First-principles data

crystal  symmetry  system  method  remark  result
Ti₅Co₆Ta  Cmmm  pressure: 20 GPa  DFT (r2SCAN)  -  density of states within about 0.4 eV of the Fermi level 0.657 states/eV per atom; spin polarisation near the Fermi level 34.31 %; largest spin moment on one atom 1.123 μB
PdLa₂  Pnma  -  BLYP  -  density of states within about 0.4 eV of the Fermi level 1.117 states/eV per atom
MoW₃Se₄Te₄  Pm  ε_biax = -1.5% in the (001) plane  r2SCAN+rVV10  -  density of states within about 0.4 eV of the Fermi level 0.247 states/eV per atom
GaZnCr₄  P4/nmm  -  DFT (PBEsol)  not the ground state; doubtful  density of states within about 0.4 eV of the Fermi level 0.681 states/eV per atom; shear modulus (Hill average) 91.49 GPa; Young's modulus (Hill average) 234.8 GPa; elastic constant C11 310.6 GPa; elastic constant C12 128.7 GPa; elastic constant C13 123.0 GPa
Co₅FeCr₆  Immm  -  SCAN+rVV10  -  density of states within about 0.4 eV of the Fermi level 0.824 states/eV per atom; spin polarisation near the Fermi level 74.85 %; largest spin moment on one atom 1.738 μB
Ba4CuAgSi6  Fmm2  -  hybrid DFT (HSE06)  -  density of states within about 0.4 eV of the Fermi level 0.211 states/eV per atom
In₂Cd₂AuIr  P4/mmm  -  r2SCAN+SOC  -  density of states within about 0.4 eV of the Fermi level 0.435 states/eV per atom
W₂Nb₂S₇Se  P3m1  shear strain of +5.4% between the [11̄00] and [0001] directions  DFT-LDA  -  density of states within about 0.4 eV of the Fermi level 0.379 states/eV per atom
Bi₃CuAuCo  P3̄m1  ε_biax = -0.8% in the (112̄0) plane  BLYP  -  density of states within about 0.4 eV of the Fermi level 0.701 states/eV per atom
Fe₄V₃NbTa₄  P2/m  -  OFR2  -  density of states within about 0.4 eV of the Fermi level 1.136 states/eV per atom
V₂KBr₆  P3̄1m  spin-polarized, FM  vdW-DF-cx  -  density of states within about 0.4 eV of the Fermi level 0.696 states/eV per atom; spin polarisation near the Fermi level 100 %; largest spin moment on one atom 2.485 μB
tantalum ditelluride  Pa3̄  -  rVV10  -  density of states within about 0.4 eV of the Fermi level 1.295 states/eV per atom; energy relative to the octahedral (1T) structure 353.9 meV/atom
CrTa₂Ba₃O₉  P3̄m1  under uniaxial strain of -2% in the [0001] direction  DFT (r2SCAN)  -  density of states within about 0.4 eV of the Fermi level 0.138 states/eV per atom; spin polarisation near the Fermi level -68.24 %; largest spin moment on one atom 2.311 μB; energy relative to the unstrained cell 4.481 meV/atom; uniaxial stress, positive in tension -5.469 GPa
RuFeCoGa  P-42m  -  DFT-LDA  -  density of states within about 0.4 eV of the Fermi level 0.764 states/eV per atom; spin polarisation near the Fermi level 11.68 %; largest spin moment on one atom 2.723 μB
AuNi₄Mn  P1̄  at the lattice parameters of MnPd₄Au  hybrid DFT (HSE06)  -  density of states within about 0.4 eV of the Fermi level 0.327 states/eV per atom; spin polarisation near the Fermi level -14.53 %; largest spin moment on one atom 4.540 μB
Ge₃Si₂C  P3m1  -  DFT (PBEsol)  -  density of states within about 0.4 eV of the Fermi level 0.161 states/eV per atom
Pd15AgSn4  P4/mmm  -  HISS  -  density of states within about 0.4 eV of the Fermi level 0.344 states/eV per atom
GeSi₃C₃Sn  P3m1  under uniaxial strain of -1% in the [0001] direction  hybrid DFT (HSE06)  -  density of states within about 0.4 eV of the Fermi level 0.079 states/eV per atom
FeGaO4  P21/c  -  vdW-DF-cx  not the ground state  density of states within about 0.4 eV of the Fermi level 0.382 states/eV per atom; spin polarisation near the Fermi level -0.77 %; largest spin moment on one atom 2.083 μB
Mn4Ru2Pd2CoNi3  I4mm  -  DFT (PBEsol)  -  density of states within about 0.4 eV of the Fermi level 1.182 states/eV per atom; spin polarisation near the Fermi level -6.21 %; largest spin moment on one atom 3.449 μB
Al₂Ga₄N₃AsP₂  R3  ε_biax = +0.8% in the (0001) plane  hybrid DFT (HSE06)  -  density of states within about 0.4 eV of the Fermi level 0.045 states/eV per atom
GaPt₈Ge₂  Immm  -  DFT (PBEsol)  -  density of states within about 0.4 eV of the Fermi level 0.447 states/eV per atom; shear modulus (Hill average) 51.43 GPa; Young's modulus (Hill average) 143.2 GPa; Poisson's ratio (Hill average) 0.392; longitudinal speed of sound in a polycrystal 4.053 km/s; transverse speed of sound in a polycrystal 1.709 km/s
NiRh₆V₅  Immm  under uniaxial strain of -3% in the [100] direction  DFT (PBEsol)  -  density of states within about 0.4 eV of the Fermi level 1.007 states/eV per atom; energy relative to the unstrained cell 6.587 meV/atom; uniaxial stress, positive in tension -5.181 GPa
Al₂Cu₁₂MgLi  Imm2  ε_biax = +1.6% in the (010) plane  MGGAC  -  density of states within about 0.4 eV of the Fermi level 0.261 states/eV per atom
Sn₄Cu₄Pt₃NiSc₄  P4̄3m  ε_biax = +3% in the (001) plane, all other strains zero  mBEEF  -  density of states within about 0.4 eV of the Fermi level 0.363 states/eV per atom
PtCoSe₄  C2/m  -  DFT (r2SCAN)  -  density of states within about 0.4 eV of the Fermi level 0.354 states/eV per atom
Ni2BC  Pm  -  DFT (r2SCAN)  -  density of states within about 0.4 eV of the Fermi level 0.470 states/eV per atom
Mo4Co4SiGe3  P-43m  -  DFT (PBEsol)  -  density of states within about 0.4 eV of the Fermi level 1.190 states/eV per atom; spin polarisation near the Fermi level 24.04 %; largest spin moment on one atom 0.681 μB
Ti₄ZrSe₁₀  P3̄m1  pressure: 1 GPa  r2SCAN+rVV10  -  density of states within about 0.4 eV of the Fermi level 0.292 states/eV per atom
In2AlN2Sb  P3m1  -  LAK  doubtful  density of states within about 0.4 eV of the Fermi level 0.139 states/eV per atom
SnHfS₂Te₂  Imma  ε_biax = +1.2% in the (001) plane  DFT (PBEsol)  -  density of states within about 0.4 eV of the Fermi level 0.335 states/eV per atom; energy relative to the unstrained cell 1.223 meV/atom; mean in-plane stress, positive in tension 0.629 GPa
PtPdSe3S  P-1  P-1 order with 42% unlike pairs  DFT-LDA  -  density of states within about 0.4 eV of the Fermi level 0.223 states/eV per atom